Task: estimate the VASP (PBE) result for Al in Si(001) in the presence of Br (Δμ = −0.7 eV).
Answer: surface free energy 1.02 J/m2, mean surface stress -0.0959 N/m, distance in chemical potential to a phase boundary 0.20 eV and energy of segregation -0.811 eV

Task: estimate the r2SCAN result for LiTlO2 (R-3m).
Answer: optical dielectric constant calculated with r2SCAN 5.01

Q: What does r2SCAN+rVV10 give for tetragonal PtO?
A: The crystal density is 13.76 g/cm^3, the energy relative to the most stable decomposition products is 108 meV per atom, the cohesive energy (E_coh) is 4.90 eV atom⁻¹ and the D(EF) is 0.12 per eV per atom.
In experiments on PtO (P42/mmc), the density is 14.1 g/cm³ (tetragonal, 298 K).

Q: What does HSE (33% exact exchange) defect and phase energies in mass action give for GaAs, doped with 10^20.5 cm⁻³ Be, grown at 900 °C with anion share 0.7 (remark: in holes, at the solubility limit)?
A: The log10 of the doping limit in cm⁻³ is 19.91.